Computed values

BaIKSe (#123) by M06-2X -> computed smallest direct gap 5.220 eV
Rb2TlPO4 (I-42m) by mBJ -> mean electron effective mass 2.50 m_e
AuRh₃Ta₄ (#139) by rev-vdW-DF2 -> density of states within about 0.4 eV of the Fermi level 0.748 states/eV per atom
H₆Li₂O₆Pt (#147), (0001) plane strained biaxially by -2.25%, remaining dimensions unchanged by HSE06+D3 -> lowest optical phonon at the zone centre (negative if imaginary) 178.8 cm⁻¹
dolomite-type B₂BaO₆Ti (#148) by HSE06 -> computed band gap 4.34 eV
SnTe₈V₄ (#216) by optPBE-vdW -> net magnetic moment 0.34 μB/atom
Mg₂Se₃Sn₂Te (#8), same cell size and shape as Mg₂Pb₂Se₃Te by WC -> computed smallest direct gap 0.737 eV
ZnCrF6 (R-3) by vdW-DF-C09 (remark: doubtful: it includes the strain energy of another functional's geometry) -> formation energy -2.49 eV/atom